Computed values

Calculations on cubic Sr$_{2}$HfFeO$_{6}$ in Fm$\bar{3}$m, #225 (+1.6% biaxial strain in (001), no Poisson relaxation) with AM05 yield an electronic density of states near the Fermi level (within about 0.2 eV) of 0.405 states/eV per atom, a spin polarization near the Fermi level of -94.05 % and a maximum spin magnetic moment on a single atom of 1.748 μ_B. Calculations on a sheet of NbSnS4 with r2SCAN yield an electronic density of states near the Fermi level (within about 0.2 eV) of 0.460 states/eV per atom. Calculations on tetragonal ZrAl in P4/mmm, #123 (uniaxial strain ε = -1.6% along [001]) with revTPSS yield an electronic density of states near the Fermi level (within about 0.2 eV) of 0.746 states/eV per atom, a mean magnitude of the group velocity on the Fermi surface of 4.860 10⁵ m/s, a strain energy of 1.693 meV per atom and a uniaxial stress (tension positive) of -1.889 GPa. Calculations on orthorhombic ZrTaSi$_{4}$ in F222, #22 with PBE+SOC yield an electronic density of states near the Fermi level (within about 0.2 eV) of 0.214 states/eV per atom. With PW91, we obtain for orthorhombic NiCu in Pmmn, #59 an electronic density of states near the Fermi level (within about 0.2 eV) of 0.958 states/eV per atom and a mean magnitude of the group velocity on the Fermi surface of 2.308 10⁵ m/s. With r2SCAN, we obtain for PdCrO$_{2}$ delafossite (remark: not the ground state; doubtful) an electronic density of states near the Fermi level (within about 0.2 eV) of 0.137 states/eV per atom and a spin polarization near the Fermi level of -14.07 %. Calculations on tetragonal CdSnO$_{2}$ in P4/nmm, #129 (at p = 6 GPa) with revPBE yield an electronic density of states near the Fermi level (within about 0.2 eV) of 0.186 states/eV per atom. With GFN1-xTB (tight binding), we obtain for hexagonal NbSSe in P$\bar{6}$m2, #187 an electronic density of states near the Fermi level (within about 0.2 eV) of 1.505 states/eV per atom.